Simulation summary

LAK on r2SCAN geometries predicts that an O atom (bonded to 3 In and 1 Ga; to 3 In without the defect; 3.35 Å from the defect) at interstitial H (charge -1; as a hydroxyl; nearest metals In at 2.6 Å, In at 2.6 Å, In at 2.9 Å, In at 3.2 Å and In at 3.5 Å) in amorphous In-Ga oxide (In:Ga = 3:1) (remark: such values missed their lab check; a learned potential made the glass; metals trap two of the electrons, and in HSE06 such forms are almost never as stable as charge +1) has a ¹⁷O C_Q of 3.66 MHz. DD-PBE0 on HSE06 geometries gives the Cl_O–Nb_Zr complex in m-zirconia (charge -1, spin 1/2, on the O site with 3 Zr at a mean 2.09 Å, about C1 symmetry, nucleus: Zr with 6 O at 2.03 to 2.26 Å and 1 Cl at 2.61 Å, 3.62 Å from the atom with the most spin) (remark: hardly checked against measurements for such a metal; the isotropic part lacks core polarization) an axial hyperfine parameter b of ⁹¹Zr (defined by A∥ = a + 2b) of -0.87 MHz.